{"formula": "InTi5Sb2", "sg": "I4/mcm, no. 140", "xc": "r2SCAN", "absolute ratio of negative- to positive-Grüneisen mode contributions to thermal expansion at 300 K, calculated with r²SCAN [%]": 0.00, "αV/3 at 300 K (r2SCAN, full QHA) [ppm/K]": 10.7}